Computed values

| Compound | Space group | Method | Electronic density of states near the Fermi level (within about 0.2 eV) [states/eV per atom] | Electron spin polarization in an energy window around E_F [%] | Highest spin moment of any atom [Bohr magnetons] | measured |
|---|---|---|---|---|---|---|
| CoPd₃ | P4/mmm, no. 123 | LDA | 1.065 | -43.64 | 1.916 | CoPd3 (phase not stated): ordered moment = 1.92 μB (for Co, neutron diffraction) |